compound  symmetry  system  measured  theory  remark  result
gas-phase dissociative ionization e⁻ + SiH2(py) → SiH(py) + H⁺ + 2 e⁻  -  py: pyridine  -  r2SCAN-D4//ωB97X-D3(BJ)  not checked against measurements  thermochemical threshold at 0 K 16.47 eV
beta-gallium(III) oxide  No. 12  point defect Zn_Ga, Wyckoff position 4i, 4-fold coordinated by O, average bond length 1.85 Å  Ga2O3 (β, C2/m): defect level above the valence band = 0.79 eV (film, for Zn, deep acceptor, Zn on Ga site, Mg-Zn co-doped, optical absorption)  DD-RSH-CAM  a lower state may be missing; the host's gap may be too wide; this method missed its lab check  (+1/0) donor level above the valence band 1.95 eV; (+1/0) donor level below the conduction band 3.80 eV; (0/-1) acceptor level above the valence band 2.25 eV; (0/-1) acceptor level below the conduction band 3.49 eV
SiI2CH2CHCH2 adsorbed on Si-terminated IrSi(011) (axes b < a < c)  -  -  -  rev-vdW-DF2  some starts fell apart, so it may be short-lived  Bader net charge Q_ads -0.74 e; ΔWF on adsorption, 1.57 nm² per adsorbate -0.36 eV; harmonic ν_max of the adsorbate 2975 cm^-1
gaseous CHClBr  -  name: bromochloromethyl radical  -  B2GP-PLYP-D3(BJ)//ωB97X-D3(BJ)  -  AIE 8.13 eV
reaction Rh(EtCp)(cod)(g) + 15 HCOOH(g) → Rh(s) + 30 CO(g) + 51/2 H2(g)  -  cod: 1,5-cyclooctadiene  -  CCSD(T) with measured sublimation enthalpies  -  298 K reaction enthalpy 22.28 eV
the reaction HCOOH* → HCO* + OH* on Mo(110) precovered with 10.7 O per nm²  -  1.12 nm² cell  -  harmonic transition-state theory on r2SCAN+rVV10//rev-vdW-DF2  the same calculation in rev-vdW-DF2 missed its lab check on clean surfaces' barriers; the layer has a lower arrangement that the search missed; the barrier may be far too high, as the path may not begin at the reactant's lowest pose; counts from the reactant's rearranged layer; the top may be too high, as its layer is in a higher form than the reactant's; any barrier to entering the layer is left out  base-10 logarithm of the reaction probability per incident gas molecule at 300 °C, if not blocked by the layer -0.7
RuAl  Pm-3m  step along [011] on the Al-ended (100) surface, unreconstructed, one layer high, from the vicinal (2 -1 1) surface with terraces 4.2 Å wide, lowest-energy edge termination in PBEsol at midway chemical potentials, whose least coordinated atom is Al with 6 neighbours, stoichiometric, for the Ru atom with 13 neighbours within 3.09 Å  -  PBEsol  -  outward displacement from the bulk position normal to the vicinal surface -0.01 Å; mean bond strain with respect to the bulk crystal -0.4 %; occupied d-band center relative to the Fermi level -2.14 eV
the reaction Si3H8* + F* → SiH3SiH2SiH2* + HF* on Si-terminated PtSi(011) (axes b < a < c)  -  -  -  rev-vdW-DF2  this method missed its lab check; only an estimate, as no saddle converged  activation barrier from reactants adsorbed at infinite separation 1.78 eV
CH3CH2CHC adsorbed on the Si-terminated (10-11) surface of hexagonal MoSi2  -  -  -  rev-vdW-DF2  -  d(C_ads–Si_surf), shortest 1.91 Å; d(C_ads–Mo_surf), shortest 2.25 Å; maximum C–C bond distance in the adsorbate 1.54 Å
AlMe3 adsorbed on amorphous HfO2 with 6.7 OH per nm²  -  non-dissociative adsorption, θ = 0.84 nm⁻²  -  rev-vdW-DF2//r2SCAN+rVV10  not checked against measurements; one small patch, and a learned potential made the glass; a bond of the surface opens  adsorption energy referenced to half a gas-phase Al2Me6 dimer -1.01 eV
α-quartz silica  -  point defect Vac_Si, M_tot = 1 μ_B at q = -1, M_tot = 0 μ_B at q = -2, metastable state at q = -2  -  DD-r2SCAN  one charge is never the lowest (negative U)  (-1/-2) double acceptor level above the valence band 6.32 eV; (-1/-2) double acceptor level below the conduction band 4.26 eV
gaseous TaCl(OEt)⁺  -  triplet, cation of: chloro(ethoxo)tantalum  -  PBE0-D3(BJ)//ωB97X-D3(BJ)  the singlet is spin-contaminated, so the true gap is probably about twice this; a ground state's spin is unsure  singlet energy relative to the triplet (without ZPE) 0.15 eV
cubic copper (Cu)  No. 225  pair of substitutional silicon atoms on the Cu sublattice, 108-site cell, d_pair = 4.40 Å, site-to-site distance 4.37 Å, 2 host neighbors in common  -  PBEsol on rescaled r2SCAN geometries  the same calculation in r2SCAN missed its lab check on indium's pairs in Cu and Ag; may not be converged with the k-mesh  binding energy Eb (positive values indicate an attractive interaction) -0.012 eV
Si0.5Ge0.5(100) (2×1) reconstruction with one F on each atom of the dimers  -  etch step (*Ge)(*Si)SiF2 + H(g) → (*Si)SiHF2 + *Ge• (H• breaking the Si-Ge back bond, from the Si side; once the site has reacted with 1 F2), Si site, starting bond distances to F/F/Si/Ge = 1.59/1.59/2.34/2.38 Å, 1.22 nm² cell  -  r2SCAN+rVV10  its electronic state is in doubt; one random arrangement of the alloy  zero-point energy correction to the reaction energy, from separated reactants to product 0.22 eV
amorphous ternary oxide containing indium and gallium in a mole ratio of 1 to 5  -  Ga atom (neighbours O at 1.84, 1.86 and 1.90 Å; nearest metal Ga at 2.91 Å; 1.82 Å from the defect) with the most spin in its sphere at an O vacancy (charge +1; the missing O was bonded to 3 Ga; nearest metals Ga at 1.8 Å, Ga at 1.8 Å, Ga at 2.0 Å, Ga at 3.3 Å and Ga at 3.5 Å)  -  HSE06 on r2SCAN geometries  not checked against measurements; a learned potential made the glass; this method's Ga and In couplings were 30 to 70% too small in two measured radicals; the isotropic part lacks core polarization; this form is never the stable one in HSE06  isotropic hyperfine parameter for ⁶⁹Ga 2217 MHz; ⁶⁹Ga hyperfine tensor eigenvalue closest to zero 2142 MHz; ⁶⁹Ga hyperfine tensor eigenvalue of second-largest magnitude 2146 MHz; principal value of A(⁶⁹Ga) with the largest magnitude 2364 MHz
Σ51 (551)[1-10] symmetric tilt grain boundary in CsCl-type NiAl  -  -  -  RPBE  not checked against measurements; may depend on the cell's size  grain boundary formation energy 1.090 J m-2
amorphous oxide with a metal composition of In:Ga:Zn = 5:1:3  -  O vacancy holding one H (charge 0; as H on metal; the missing O was bonded to 2 In, 1 Ga and 1 Zn; nearest metals In at 2.0 Å, In at 2.0 Å, In at 2.6 Å, In at 3.3 Å and Ga at 3.5 Å)  -  HSE06 on r2SCAN geometries  not checked against measurements; a learned potential made the glass; the structure isn't a minimum in HSE06; it may ionize in a larger cell; this form is never the stable one in HSE06  second-moment width √M2 of the full In, Ga and H ESR hyperfine envelope 338.9 mT; rms EPR linewidth ΔB_rms (whole pattern, In, Ga and H hyperfine structure, top-contributing nucleus left out) 105.9 mT; spin participation ratio (as a fraction of a cell of about 170 atoms) 0.055
CoCl2(10-14) with one added CoCl2 unit  -  reaction Co(CO)* + 2 Cl* → CoCl2(CO)(g) at the added Co atom (originally bonded to 4 Cl), in-plane supercell area: 1.49 nm2  -  HSE06-D3(BJ)//r2SCAN+rVV10  not checked against measurements; another spin state is close in energy  ΔE_des of the etch product 2.22 eV
amorphous InGaZnO4 (cooled at 270 K/ps)  -  O atom (bonded to 2 In and 1 Ga; to 3 In and 1 Ga without the defect; 2.34 Å from the defect) at an O vacancy holding two H (charge 0; as two H on metals; the missing O was bonded to 2 In and 1 Ga; nearest metals Ga at 1.8 Å, In at 2.3 Å, Zn at 2.8 Å, In at 2.9 Å and Zn at 3.5 Å)  -  r2SCAN  such values missed their lab check; a learned potential made the glass; includes a lasting rearrangement of the glass  ¹⁷O QCC (C_Q) 5.25 MHz; EFG asymmetry parameter η 0.31
interstitial H in amorphous In-Ga-Zn oxide (In:Ga:Zn = 1:4:1)  -  174-atom sample no. 3, Fermi level at the conduction band minimum, against ½H2  -  HSE06 (relaxed in HSE06)  a learned potential made the glass; not checked against measurements  minimum formation energy among the sites for charge +1 -0.36 eV; E_form at the most stable site (q = -1, hydride only for q = -1) 0.11 eV
the aqueous cleavage of the Si-N bond of Si(CH3)(OH)2-NHSiH3 (a cluster model of SiCN) by HF2⁻  -  3 further explicit waters, etchant at 1 mol/L, associative path  -  ωB97M-V/C-PCM//B3LYP-D4  this method missed its lab check; the change with temperature is unreliable; ωB97M-V's Si-N barriers are far below those from measured etch rates  log10 of the pseudo-first-order Eyring rate constant per bond in s⁻¹ at 80 °C and 1 mol/L etchant 0.0
cubic rhodium aluminide (RhAl)  No. 221  nitrogen atoms inserted at random interstitial positions, 2.8 for every 100 atomic sites of the perfect crystal  -  PBEsol  -  minimum N–N nearest-neighbor distance 2.63 Å; minimum N–Al nearest-neighbor distance 1.79 Å; minimum N–Rh nearest-neighbor distance 2.01 Å; minimum Al–Al nearest-neighbor distance 2.62 Å; minimum Al–Rh nearest-neighbor distance 2.41 Å; minimum Rh–Rh nearest-neighbor distance 2.79 Å
zinc-blende indium phosphide  -  (Vac_P + Vac_In) complex, charge +1, spin 1/2, about Cs symmetry, nucleus: In with 4 P at 2.53 to 2.58 Å, 2.55 Å from the atom with the most spin, mean of 2 alike  -  PBEsol on HSE06 geometries  -  integrated spin magnetization in the atom's Voronoi volume 0.009 electrons
Si4O5N2/Si(001)  -  Si atom (bonded to 4 O at 1.59 to 1.78 Å; 1.7 Å from the defect's centre; 4.7 Å into the amorphous Si4O5N2 from the interface) at an N vacancy (charge +1; 3.7 Å into the amorphous Si4O5N2 from the interface) in a stack  -  HSE06 ΔSCF  atoms' shifts narrowly missed their lab check; one small model of the interface; atoms move off their sites; the frozen core made Si's shifts 12% too large in test molecules  EB(Si 2p, with defect) − EB(Si 2p, same atom without defect) 1.77 eV
H atom transfer from adsorbed CH2NH2 to the Si-terminated CoSi2(111) surface, leaving CHNH2*  -  -  -  optB88-vdW//rev-vdW-DF2  the same calculation in rev-vdW-DF2 missed its lab check  energy barrier for the surface reaction from the adsorbed initial state 0.54 eV
Cl at the coincidence-site interface formed by joining Mo(110) to Ti(0001)  -  1 solute per 1.05 nm², 15:14 surface unit cell match, twist angle 0.4°, Ti strain 1.4% and -0.6%  -  r2SCAN  this method missed its lab check; an idealized interface, with no sites tried inside the Ti; the partner has distorted; a lower, rearranged form isn't counted; the host has moments that may be an artifact  Rice-Wang change in cleavage work per impurity atom (negative when embrittling), impurity left on the Ti side of the cleaved interface -5.09 eV; solute-induced change in work of separation, with the solute on the Ti side after fracture -0.77 J m-2
the reaction CH2CHCH2* → CH2CHCH* + H* on Co/Si-terminated CoSi(100) precovered with 13.7 Si per nm²  -  1.17 nm² cell  -  r2SCAN+rVV10//rev-vdW-DF2  the same calculation in rev-vdW-DF2 missed its lab check on clean surfaces' barriers; the surface itself rearranges; the barrier may be far too high, as the path may not begin at the reactant's lowest pose; the slab's lower magnetic state isn't used  ETS − E(separately adsorbed products) 1.73 eV
beta-Si3N4  P63/m  Mg on Si's site, charge 0, spin 1, about Cs symmetry, nucleus: N with 2 Si at 1.73 Å and 1 Mg at 2.02 Å, 3.09 Å from the atom with the most spin  -  PBEsol on HSE06 geometries  -  isotropic part of the nitrogen-14 hyperfine tensor 4.01 MHz; axial part b of the ¹⁴N hyperfine interaction (A∥ = a_iso + 2b) 8.84 MHz; e²Qq/h (¹⁴N) 1.63 MHz; integrated spin magnetization in the atom's Voronoi volume 0.379 electrons
amorphous oxide with a metal composition of In:Ga:Zn = 2:2:1  -  Ga atom (bonded to 5 O; 2.78 Å from the defect) at interstitial H (charge -1; as H on metal; nearest metals In at 1.9 Å, In at 2.0 Å, Ga at 2.8 Å, Ga at 3.0 Å and In at 3.3 Å)  -  r2SCAN  such values missed their lab check; a learned potential made the glass; usually not the lowest form at this charge  nuclear quadrupole coupling constant C_Q of ⁷¹Ga 14.1 MHz; EFG asymmetry parameter η 0.69
diamond cubic silicon  No. 227  (Cl_i + Sb_Si) complex, M_tot = 1 μ_B at q = +1, M_tot = 0 μ_B at q = 0, metastable state at q = +1  -  HSE06  it has rearranged away from the named sites; one charge is never the lowest (negative U); the pair isn't bound at some charges; such values missed their lab check  structural relaxation energy of the q = +1 state from the atomic positions of the q = 0 state 0.15 eV; HR factor, q = +1, starting at the q = 0 geometry 13; effective phonon energy at charge +1, +1/0 configuration coordinate 12 meV; structural relaxation energy of the q = 0 state from the atomic positions of the q = +1 state 0.16 eV; HR factor, q = 0, starting at the q = +1 geometry 13; effective phonon energy at charge 0, +1/0 configuration coordinate 12 meV
gas-phase dissociative ionization e⁻ + WF5(NHMe) → WF4(NHMe) + F⁺ + 2 e⁻  -  -  -  PBE0-D3(BJ)//ωB97X-D3(BJ)  not checked against measurements  thermochemical threshold at 0 K 21.77 eV
near-interfacial V_O in an amorphous Al2O3/SiO2 bilayer, both layers amorphous  -  distance to interface 2 = 4.5 Å, in a-SiO2, Si coordination number 2  -  HSE06  one site in one model  integrated spin density in charge state 0 0.00 μB; closest Si–Si distance across the vacancy at charge 0 2.39 Å